{"compound": "Ge5As3", "space_group": "#123", "system": "ordered, space group P4/mmm, 58% unlike pairs", "method": "DFT-r2SCAN", "remark": "doubtful: it includes the strain energy of another functional's geometry", "energy relative to the Pm-3m order [meV/atom]": 14.47}